Calculated properties

SrYCoO4 (Cmmm), 67% unlike-species pairs, Amm2 ordering; r2SCAN meta-GGA (remark: doubtful: it includes the strain energy of another functional's geometry); E − E(I4mm ordering) 48.25 meV atom⁻¹
Sr4BiSb (Cmmm); PBE+D3(BJ); E − E(I4mm ordering) 0.298 meV atom⁻¹